cod adsorbed on Cu(111), cod: 1,5-cyclooctadiene
functional: detailed balance with unit sticking on r²SCAN+rVV10//rev-vdW-DF2
remark: the same calculation in rev-vdW-DF2 missed its lab check on binding energies
log10 of the rate constant for desorption in s⁻¹ at 200 °C: 6.8
log10 of the rate constant for desorption in s⁻¹ at 300 °C: 8.4
log10 of the rate constant for desorption in s⁻¹ at 400 °C: 9.5

the gas-phase reaction Mo(CO)3 → Mo(CO)2 + CO
functional: a collision-limit estimate on PBE0-D3(BJ)
remark: not checked against measurements
log10 of the upper-bound first-order rate constant (s⁻¹) in the high-pressure limit at 200 °C: -10.3
log10 of the upper-bound first-order rate constant (s⁻¹) in the high-pressure limit at 300 °C: -5.2
log10 of the upper-bound first-order rate constant (s⁻¹) in the high-pressure limit at 400 °C: -1.6

MoO2Br2* → MoO2Br* + Br* on the Si-terminated (10-11) surface of hexagonal MoSi2
functional: r²SCAN+rVV10//rev-vdW-DF2
remark: this method puts whole depositions too far uphill; the surface itself rearranges
reaction energy relative to isolated adsorbed species, without coadsorbate interactions: -0.55 eV

the reaction SiHN(CH3)2* → SiN(CH3)2* + H* on Si-terminated NbSi2(10-12)
functional: harmonic transition-state theory on optB88-vdW//rev-vdW-DF2
remark: the same calculation in rev-vdW-DF2 missed its lab check on barriers
log10 of the reverse rate constant in s⁻¹ at 300 °C, per site at unit coverages: 9.2

the gas-phase dissociative ionization e⁻ + Ru(NH2) → Ru + NH2⁺ + 2 e⁻
functional: PBE0-D3(BJ)//ωB97X-D3(BJ)
remark: not checked against measurements; an atom's spin-orbit lowering may be too small
thermochemical threshold Eth(0 K): 13.72 eV

gaseous GeMe2Cl2⁻, doublet, anion of: dichlorodimethylgermane
functional: ωB97X-D3(BJ)
charge on the Ge atom from Hirshfeld population analysis (HPA): 0.20 e
q_Hirshfeld per Me ligand: -0.18 e
Hirshfeld charge on each Cl atom: -0.42 e
Ge Hirshfeld spin population: 0.56
Hirshfeld fragment spin population per methyl ligand: 0.07
Hirshfeld atomic spin population of each Cl: 0.15

reaction HfCl2(NH2)2(g) + e⁻ → HfCl2(NH2)⁻(g) + NH2(g)
functional: CCSD(T)//ωB97X-D3(BJ)
remark: not checked against measurements
thermochemical threshold Eth(0 K): 3.49 eV

gas-phase reaction SnH3Et → SnH2Et + H
functional: a collision-limit estimate on PBE0-D3(BJ)
remark: not checked against measurements
log10 of the upper-bound first-order rate constant (s⁻¹) in the high-pressure limit at 200 °C: -17.0
log10 of the upper-bound first-order rate constant (s⁻¹) in the high-pressure limit at 300 °C: -11.1
log10 of the upper-bound first-order rate constant (s⁻¹) in the high-pressure limit at 400 °C: -6.9

polar orthorhombic HfO2 in Pca21, strontium at the hafnium position (SrHf)
functional: r²SCAN with HSE06 band edges + a polaron self-interaction correction
remark: such peaks were too low in GaN
peak photon energy emitted if electron capture by the -1 charge state is radiative: 3.39 eV

MeNH2 adsorbed on Si0.5Ge0.5(100)-(2×1), with one H on each dimer atom, molecular adsorption, coverage 0.82 nm⁻²
functional: HSE06-D3//r²SCAN+rVV10
remark: not checked against measurements; one random arrangement of the alloy
E_ads (negative for stable adsorption): -0.33 eV

Rh in Fm-3m, freestanding 1.21 nm thick membrane with (110) surface orientation, made, 9 layers of atoms, upper face decorated with ordered oxygen adatoms (9.8 nm⁻²), J ∥ [001], T = 300 K
functional: DFT (r2SCAN)
remark: not checked against measurements; magnetic here, unlike the bulk, perhaps spuriously; functionals differ widely on its moments; another spin state competes
ballistic conductance per unit width at E − EF = -0.2 eV: 18.5 G₀/nm
ballistic conductance per unit width at E − EF = -0.1 eV: 18.2 G₀/nm
ballistic conductance per unit width at E − EF = +0.1 eV: 18.2 G₀/nm
ballistic conductance per unit width at E − EF = +0.2 eV: 18.4 G₀/nm

bare NiAl(110), etch step HCl(g) → Cl (on 1 Al and 2 Ni) + H (on 1 Al and 1 Ni) (HCl breaking its H-Cl bond), 0.92 nm² cell
functional: transition-state theory on r²SCAN+rVV10
remark: not checked against measurements
log10(rate/s⁻¹) per free site, from the gas at 1 Torr and 600 °C: 4.5
base-10 logarithm of the forward rate constant in s⁻¹ at 25 °C, with the adsorbed state as the initial state: 11.1
base-10 logarithm of the forward rate constant in s⁻¹ at 250 °C, with the adsorbed state as the initial state: 11.5
base-10 logarithm of the forward rate constant in s⁻¹ at 600 °C, with the adsorbed state as the initial state: 11.7

reduced-density amorphous InGaZnO4 (ρ = 5.53 g cm⁻³), Ga atom (bonded to 4 O at 1.83 to 1.90 Å), pristine structure from quench run 8
functional: HSE06 on r²SCAN geometries
remark: such values missed their lab check; a learned potential made the glass
C_Q (e²qQ/h) of ⁷¹Ga: -24.5 MHz

BN in F-43m, intrinsic stacking fault (ISF) on (111), ε⊥ = +3% (tension positive), energies as enthalpies at the resulting constant normal stress, period 49 Å
functional: DFT (r2SCAN)
remark: not checked against measurements; a shift away from the gap comes only from the repetition
theoretical band gap reduction: -0.003 eV
ΔEv relative to the perfect crystal: 0.032 eV
conduction-band-edge shift with respect to the defect-free crystal, ΔE_CBM: 0.036 eV

EtSH adsorbed on bare β-Ga2O3(010), coverage 0.73 per nm², intact
functional: ωB97M-V//r²SCAN+rVV10
remark: not checked against measurements; the surface is metastable, as it has a lower form; at best metastable, as a reacted form is lower in r2SCAN+rVV10
E_ads (negative for stable adsorption): -1.60 eV

CH3C(CH3)O* → CH3C(CH2)O* + H* on N/Ti-terminated TiN(100)
functional: RPBE//rev-vdW-DF2
forward activation barrier from the adsorbed reactant: 0.91 eV
energy of the activated complex relative to the reactant in the gas phase: 0.93 eV

gaseous NI3, name: nitrogen triiodide
functional: r²SCAN-D4//ωB97X-D3(BJ)
remark: not checked against measurements
adiabatic IP: 8.09 eV
vertical EA: 2.37 eV
adiabatic electron affinity: 3.05 eV
vertical detachment energy (VDE) of the anion: 2.90 eV

rutile modification of TiO2, (101) epi layer, fully strained to WO2, sp. gr. P1, a, b, c directions of the ideal rutile cell
functional: DFT (PBEsol)
remark: the same calculation in r2SCAN+rVV10 missed its lab check; r2SCAN+rVV10 missed a lab check of how strain shifts anatase's soft mode; undoped rutile TiO2 comes out much too soft
soft-mode frequency along the a axis: 117 cm^-1
polar soft-mode frequency ωSM along b: 119 cm^-1
c-axis soft-mode frequency: 151 cm^-1
soft-mode share of the a-axis lattice permittivity: 0.59
proportion of the ionic dielectric response along b arising from the soft phonon: 0.53
soft-mode dielectric strength normalised to the sum over all polar phonons (E ∥ c): 0.19

the gas-phase ion-pair formation e⁻ + ZnH(tBu) → ZnH⁻ + tBu⁺ + e⁻
functional: PBE0-D3(BJ)//ωB97X-D3(BJ)
remark: not checked against measurements
thermochemical threshold Eth(0 K): 8.32 eV

single Ir atom adsorbed on Al(111)
functional: r²SCAN+rVV10
distance to the closest Al atom at the transition state for the easiest surface hop: 2.31 Å
saddle-point height over the outermost atom of the clean surface, lowest-energy hopping path: 1.57 Å
absolute Hirshfeld spin moment of the adatom at the saddle point of the easiest hop: 0.00 μB

β-Si3N4(0001) with 6.0 OH and 6.0 NH per nm², reaction O-H* + Hf(MeCp)2Me(OMe) → O-Hf(MeCp)2Me* + MeOH (Hf(MeCp)2Me(OMe) = methoxo(methyl)bis(methylcyclopentadienyl)hafnium), 1.50 nm² cell, gas at 10 Pa
functional: transition-state theory on optB88-vdW//r²SCAN+rVV10
remark: r2SCAN+rVV10 missed its lab check on sticking probabilities; the slab has a lower form
log10(net TOF / s⁻¹) at 150 °C, without competing reactions: 0.0
log10(net TOF / s⁻¹) at 250 °C, without competing reactions: -0.9
log10(net TOF / s⁻¹) at 350 °C, without competing reactions: -1.6
log10(net TOF / s⁻¹) at 450 °C, without competing reactions: -2.0

Zn-doped antipolar orthorhombic Pbca Hf0.5Zr0.5O2 with 3.12% Zn on the cation sites and 1.56% charge-compensating O vacancies on the O sites, fully relaxed Zr16Hf15ZnO63 supercell, one special quasi-random structure
functional: DFT (PBEsol)
remark: not checked against measurements
shortest pseudocubic lattice parameter: 5.004 Å
intermediate pseudocubic lattice parameter: 5.071 Å
longest pseudocubic lattice parameter: 5.227 Å

Σ83 (735)[11-2] symmetric tilt grain boundary in rock-salt TiC
functional: DFT (r2SCAN)
radius of the largest sphere that contains no nucleus: 2.08 Å

anatase TiO2 with 2 Ga for Ti and 2 interstitial Li in 8 formula units, lowest arrangement found, stress-free, space group P-1
functional: r²SCAN+rVV10
remark: not checked against measurements
avg. bond distance for Ti: 1.954 Å
shortest nearest-neighbour bond length at Ti sites: 1.906 Å
ECN of Ti: 6
maximum titanium offset with respect to its site in the ideal structure: 0.06 Å
avg. bond distance for Ga: 1.976 Å
shortest nearest-neighbour bond length at Ga sites: 1.949 Å

charge-compensated Y/Sc co-doped polar orthorhombic HfO2 (Pca2_1) with Y on 6.25% and Sc on 6.25% of cation sites and vacancies on 3.12% of O sites, fully relaxed, one Hf28Y2Sc2O62 special quasirandom structure (SQS), single-domain, x_1 along the long axis and x_3 along P, with P referenced to fluorite
functional: r²SCAN+rVV10
remark: not checked against measurements
elastic constant C44: 83 GPa
elastic constant C55: 79 GPa
elastic constant C66: 112 GPa

clean Mo(110), reaction hexyne → C6H9* + H* (by C-H scission; hexyne = 3-hexyne), 1.12 nm² slab cell, gas phase at 10 Pa
functional: transition-state theory on optB88-vdW//r²SCAN+rVV10
remark: r2SCAN+rVV10 missed its lab check on sticking probabilities
Arrhenius activation energy Ea with the adsorbed state as initial state, T = 250 °C: 0.42 eV
log10[k(250 °C)/s⁻¹] for the adsorbed precursor state reacting: 9.1
common logarithm of the rate coefficient for the reverse process (per second) at 250 °C: 7.8
log10 of the fraction of impinging molecules that react at 250 °C: 0.0

single Al atom on free-standing graphene with a six-atom vacancy (one ring removed) whose 6 edge atoms are each terminated by one H, saddle-point geometry for through-sheet diffusion
functional: r²SCAN+rVV10
vertical distance from the sheet midplane: 0.01 Å
electrons lost by Al according to Bader charge analysis: 1.53 e
site-projected moment of Al (Hirshfeld scheme): 0.56 μB
net magnetic moment (spin): 1 μB
shortest Al-C distance: 1.97 Å
sheet distortion energy (E_dist): 3.56 eV

reaction of OH⁻ with GeH2(GeH3)-H (a germanium cluster model) in water that breaks the Ge–H bond, 3 extra explicit H2O, [etchant] = 1 M, direct route, no adduct
functional: r²SCAN-D4/SMD//B3LYP-D4
remark: this method missed its lab check; the change with temperature is unreliable; rough, as its top isn't a saddle; ωB97M-V's barriers for Ge and SiGe are far above those from measured etch rates
log10(k_Eyring/s⁻¹) per bond at 80 °C with 1 mol/L etchant: -7.3

the gas-phase dissociative ionization e⁻ + CuCp(C2Me2) → Cu(C2Me2)⁺ + Cp + 2 e⁻, C2Me2: 2-butyne
functional: B2GP-PLYP-D3(BJ)//ωB97X-D3(BJ)
remark: not checked against measurements
thermochemical threshold Eth(0 K): 9.42 eV

gas-phase reaction HfCp2Cl2 + B(OH)(OSiH3)2 → Hf(OB(OSiH3)2)Cp2Cl + HCl, second reactant: a molecular model of boron's hydroxyl; surface modeled: silica
functional: ωB97X-D3(BJ)
ΔS‡ (298 K, 1 bar, singlet path, vs. separated reactants): -210.2 J/(mol K)
zero-point energy of the singlet transition state relative to the separated reactants: -7.4 kJ mol⁻¹

Al at the coincidence interface of Rh(111) with β-Si3N4(0001), substituting for Rh 3.3 Å from the interface plane, one solute atom per 1.56 nm², matched at 25:3 surface cells, rotated by 30°, Si3N4 strained by 2% and 2%
functional: DFT (r2SCAN)
remark: not checked against measurements; an idealized interface, with no sites tried inside the Si3N4
solute binding energy relative to a substitutional site in bulk Rh, negative if bound: -0.26 eV

amorphous In-Ga-O with In:Ga = 1:1, Ga atom (neighbours O at 1.79, 1.85 and 1.87 Å; H at 1.65 Å; nearest metal Ga at 2.83 Å; 1.65 Å from the defect) at an O vacancy holding two H (charge +2; as one H on metal and a hydroxyl; the missing O was bonded to 1 In and 2 Ga; nearest metals In at 2.0 Å, Ga at 2.2 Å, Ga at 2.2 Å, Ga at 3.2 Å and In at 3.3 Å)
functional: r²SCAN ΔSCF
remark: not checked against measurements; a learned potential made the glass; the structure isn't a minimum in HSE06; without the cell's charged background, about 0.2 eV higher per unit of positive charge
Ga 2p core-level shift (CLS) from the mean Ga binding energy in the pristine film: 0.14 eV